Calculated properties

crystal; symmetry; theory; ΔE_hull [meV atom⁻¹]; crystal binding energy relative to isolated atoms [eV atom⁻¹]; ρ [g/cc]
NaTcBr5; C2/c, monoclinic; r2SCAN+rVV10; 40; 3.05; 4.33